Calculated properties

compound & case & functional & remark & isotropic hyperfine coupling constant of ¹⁷⁷Hf [MHz] & axial hyperfine constant b of hafnium-177 with A∥ = a + 2b [MHz] \\
\hline
monoclinic hafnium oxide & Mo replacing Hf (Mo$_{\mathrm{Hf}}$), charge +1, spin 1/2, about C1 symmetry, nucleus: Hf with 7 O at 2.04 to 2.28 Å, 3.4 Å from the atom with the most spin & DD-PBE0 on HSE06 geometries & hardly checked against measurements for such a metal; the isotropic part lacks core polarization & 6.44 & 0.63 \\